Simulation summary

α-ThSi2-type LaSi2
functional: TM
DOS near EF (about ±0.2 eV): 0.504 states/eV per atom

Ta5Cr3 (space group P4/mmm), on the lattice of Ta5Mo3
functional: HISS
DOS near EF (about ±0.2 eV): 0.844 states/eV per atom

WV2S2Se4 (space group P3m1), +3% shear strain between [11-20] and [1-100]
functional: rev-vdW-DF2
DOS near EF (about ±0.2 eV): 0.321 states/eV per atom
spin polarization around the Fermi energy: -5.92 %
highest spin moment of any atom: 0.804 μB
E(ε) − E(0): 3.276 meV per atom
shear stress: 1.754 GPa

CrMnAs (space group P4/nmm)
functional: DFT-PBEsol
remark: doubtful
DOS near EF (about ±0.2 eV): 1.088 states/eV per atom
spin polarization around the Fermi energy: -0.39 %
highest spin moment of any atom: 2.522 μB
MAE (positive for easy axis): -0.054 meV per atom
Ku: -0.668 MJ/m³
M_orb for the most magnetic atomic species: 0.018 μB
experiment: CrMnAs (Cu2Sb type, P4/nmm): ordered moment 3.14 μB (for Mn, M(II) site, mainly Mn)

Hf2VS2Se4 (space group P3m1), on the lattice of Hf2TaS2Se4
functional: MS1
DOS near EF (about ±0.2 eV): 0.217 states/eV per atom
spin polarization around the Fermi energy: 70.72 %
highest spin moment of any atom: 1.470 μB

PrVOSe2 (space group C2/m), -1.5% biaxial strain in the (001) plane, other dimensions held
functional: DFT-r2SCAN
DOS near EF (about ±0.2 eV): 0.258 states/eV per atom
spin polarization around the Fermi energy: 88.95 %
highest spin moment of any atom: 1.895 μB

Ba2HfTaO6 (space group P4/mmm)
functional: DFT-r2SCAN
DOS near EF (about ±0.2 eV): 0.244 states/eV per atom

SnMo2Se2Te4 (space group P3m1)
functional: rVV10
DOS near EF (about ±0.2 eV): 0.249 states/eV per atom